DFT results

Calculations on Ta(NMe2)5 adsorbed on bare Mo(110) (coverage 0.89 per nm², reacted: split into TaC8H24N4 (on Mo) and C2H6N (on Mo), 1 Ta-N bond opened) with rev-vdW-DF2 (remark: the same calculation in r2SCAN+rVV10 missed its lab check; other products may be lower) yield a reaction energy for chemisorption from the gas, with reaction at the surface (negative = exothermic) of -2.69 eV.
Calculations on the Σ21 (111) twist grain boundary in fcc Ag with RPBE (remark: the same calculation in r2SCAN missed its lab check; sensitive to the k-points) yield a GBE (grain boundary energy) of 0.168 J/m2.